{"formula": "Sb2OSe2", "sg": "C2/m", "xc": "r2SCAN+rVV10", "calculated electronic band gap [eV]": 1.08}
{"formula": "defect chalcopyrite Ga2HgTe4", "xc": "r²SCAN", "theoretical density [g/cm3]": 6.17, "decomposition energy (negative if stable) [meV per atom]": -20, "cohesive energy (E_coh) [eV/atom]": 2.55, "observed": "density 6.481 g/cm³ (tetragonal defect chalcopyrite type, X-ray density)"}
{"formula": "intermetallic La8Ir4Pd", "sg": "I4/mcm", "xc": "r2SCAN, with independent particles", "film extinction coefficient at 193 nm": 1.90, "film refractive index at 193 nm": 0.96}
{"formula": "calcium zirconium oxide (Ca2Zr3O8)", "sg": "C2/m", "xc": "r²SCAN", "theoretical density [g/cm3]": 4.30, "decomposition energy (negative if stable) [meV per atom]": 59, "cohesive energy (E_coh) [eV/atom]": 6.95}